Li3Cl2I in I4/mmm, (100) surface, 7.8 Å film
functional: DFT (PBEsol)
electron affinity: 1.92 eV

(010) BiCdS2Br surface in C2/m, 8.0 Å film
functional: DFT (r2SCAN)
electron affinity: 4.11 eV

(100) titanium orthosilicate surface in Cmmm, 12.6 Å film
functional: DFT (r2SCAN)
electron affinity: 6.27 eV

Hf2SSe3 in Pm, atomically thin sheet, 2 layers
functional: DFT-LDA
electron affinity: 5.35 eV

(11-20) CdMgTe2 surface in R3m, 6.9 Å film
functional: HSE06@PBE
electron affinity: 3.33 eV

Sn2Ge2SeS3, atomically thin sheet
functional: DFT (PBEsol)
remark: doubtful
electron affinity: 4.12 eV

(11-20) Zn3HgCdS5 surface in R3m, 5.9 Å film
functional: DFT (PBEsol)
electron affinity: 4.06 eV

Sn2PbBaF8, neutral vacancy on the fluorine sublattice (V_F) (site 3 of 4) in a sheet, 24-atom cell
functional: DFT (PBE)
remark: doubtful
electron affinity: 2.76 eV